Formula	Symmetry	System	measured	Theory	Remark	Surface energy [J/m²]
InGaPAs	R3m, No. 160	(112̄0) surface, 8.1 Å slab	-	PET-MAD-S 1.6 (machine-learned potential)	-	0.56
NiAs-type VP	P63/mmc	(10-10) surface, 8.0 Å film	-	SevenNet-0 (machine-learned potential)	-	1.38
HPbOBr	Pnma, No. 62	(1 0 0) surface, 10.9 Å slab	-	PBEsol	-	0.33
TlSbTe2	R-3m	(11-20) surface, 4.5 Å film	-	PBE	-	0.14
Nb₃Ga₂	P4/mbm, No. 127	(1 0 0) surface, 10.4 Å slab	-	PET-OMat-S (machine-learned potential)	-	2.41
zinc-blende ZnSe	F4̄3m, No. 216	(1 1 0) surface, 4.1 Å slab	surface energy = 0.6 J/m² ((110) face, fracture energy, fracture experiments)	LDA+U	doubtful: it includes the strain energy of another functional's geometry	0.44
SrAgSF	P4/nmm, No. 129	(1 0 0) surface, 4.0 Å slab	-	PET-OMat-S (machine-learned potential)	-	0.51
full-Heusler FeCo₂In	-	(1 1 0) surface, 6.2 Å slab	-	MACE-MPA-0 (machine-learned potential)	-	1.58
tetragonal gamma-LiAlO₂	-	(0 0 1) surface, 4.7 Å slab	-	PBEsol+D3	doubtful: it includes the strain energy of another functional's geometry	1.87
L10 NiCu	-	(1 0 1) surface, 6.0 Å slab	-	PBE	doubtful: it includes the strain energy of another functional's geometry	1.88
Ti2CN	C2/m	(010) surface, 4.5 Å film	-	PET-OMat-S (machine-learned potential)	-	3.26
PtPdGe₂	Pmn2₁, No. 31	(0 1 0) surface, 11.6 Å slab	-	PET-OMat-S (machine-learned potential)	-	1.16
Fe₂Co₃	C2/m, No. 12	(0 0 1) surface, 11.9 Å slab	-	PBEsol	-	2.99
Cd3In	R-3m	(10-10) surface, 5.8 Å film	-	PBE	-	0.35
MgZnSe₂	P3m1, No. 156	(112̄0) surface, 4.1 Å slab	-	MACE-MPA-0+D3(BJ) (machine-learned potential)	-	0.49
GaSe	P6₃/mmc, No. 194	(101̄0) surface, 9.8 Å slab	-	PET-MAD-S 1.6 (machine-learned potential)	-	0.25